Simulation summary

| compound | space group | system | theory | remark | Fermi contact hyperfine coupling of ³⁹K [MHz] | anisotropic ³⁹K hyperfine constant b (A∥ = a + 2b) [MHz] |
|---|---|---|---|---|---|---|
| wurtzite ZnO | P63mc | substitutional potassium on the zinc site, charge 0, spin 1/2, about Cs symmetry, nucleus: K with 5 O at 2.39 to 3.16 Å, part of the defect, 2.39 Å from the atom with the most spin | DFT-HSE06 | the isotropic part lacks core polarization | 5.71 | 4.35 |
| wurtzite GaN | - | substitutional potassium on the gallium site, charge -1, spin 1/2, about Cs symmetry, nucleus: K with 5 N at 2.33 to 3.12 Å, part of the defect, 2.33 Å from the atom with the most spin | DD-PBE0 on HSE06 geometries | the isotropic part lacks core polarization | 8.38 | 6.89 |